Simulation summary

[rev-vdW-DF2//r2SCAN+rVV10] mono-H-terminated Si(100)-(2×1) (one H bonded to each dimer atom), etch step (*Si)SiCl3 + Cl2(g) → *SiCl + SiCl4(g) (Cl2 breaking the last Si-Si back bond; once the site has reacted with 2 HCl), 1.18 nm^2 surface supercell (remark: not checked against measurements; a ligand bridges two atoms, which the equation doesn't show; other bonds change too): energy of reaction between the separated reactants and the separated products = -1.10 eV
[rev-vdW-DF2] CH3CHCHC(ads) → CH2CHCHC(ads) + H(ads) on Si-terminated NbSi2(10-12) (remark: not checked against measurements): reaction energy for separately adsorbed reactants and products = 0.17 eV
[r2SCAN+rVV10//rev-vdW-DF2] C2H5 ligand loss (Al(Me-amd)(C2H5)* → Al(Me-amd)* + C2H5*) on RhAl(110) with mixed Al/Rh termination, Me-amd: N,N'-dimethylacetamidinate (remark: this method puts whole depositions too far uphill): reaction energy for separately adsorbed reactants and products = 0.06 eV
[rev-vdW-DF2] reaction Hf(HN(CH3)2)N* → HfN* + HN(CH3)2* on Hf/N-terminated HfN(100) (remark: this method puts whole depositions too far uphill; the program warned about an electronic state): reaction energy for separately adsorbed reactants and products = 0.07 eV
[r2SCAN+rVV10] amorphous Si3N4 with 4.3×10¹⁴ cm⁻² NH2 and 4.3×10¹⁴ cm⁻² NH, reaction [C5H9O2]* + MoO2Cl2 → Cl* + [C5H9O2]MoO2Cl at a full inhibitor layer of pivalic acid (bound by tBuCOOH + NH2* → C5H9O2* + NH3; 3.4 per nm²), simulation cell cross-section 1.16 nm² (remark: not checked against measurements; its edge-sharing tetrahedra may be unusually reactive; one patch of a glass that a learned potential made; the by-product is still bonded; the slab has a lower form): reaction energy from separated reactants to an intermediate with the byproduct still bound = 1.01 eV
[RPBE//r2SCAN+rVV10] clean TiSi2(001) with the C54 structure, reaction HfCl4 → HfCl3* + Cl*, simulation cell cross-section 1.57 nm² (remark: not checked against measurements; other bonds change too; the product is barely a minimum; the slab has a lower form): reaction energy with the products still adsorbed, referenced to the separated reactants = -1.62 eV
[optB88-vdW//rev-vdW-DF2] MoO2Cl(ads) → MoO2(ads) + Cl(ads) on Si-terminated Mo5Si3(110) (remark: this method puts whole depositions too far uphill): reaction energy for separately adsorbed reactants and products = -0.04 eV
[r2SCAN+rVV10//rev-vdW-DF2] conversion of surface-bound NH3 to surface-bound NH2 and one H adatom on Ir(111) with acac preadsorbed at an areal density of 1.9 nm⁻², 1.61 nm² cell, acac: acetylacetonate (remark: not checked against measurements): reaction energy for separately adsorbed reactants and products = 0.61 eV